Simulation summary

We ran r2SCAN on a (101)-oriented surface of PdTa (P4/mmm) (11.5 Å film) and found that its work function is 4.73 eV.

We ran PBEsol on a (001)-oriented surface of AlGaP2 (P2/m) (19.4 Å film) and found that its valence band maximum below the vacuum level is 4.77 eV.